H interstitial near the polar-face interfaces of SiO₂ on 4H-SiC, model 3, SiO₂/4H-SiC(0001) Si-face interface 1, 3.1 Å into the amorphous SiO₂, neighbours 1 O at q = +1 and 1 Si at q = -1; HISS (remark: one site in one model; its depth differs with its charge; the same calculation in HSE06 missed its lab check); (+1/-1) charge transition level above the VBM of 4H-SiC: 2.37 eV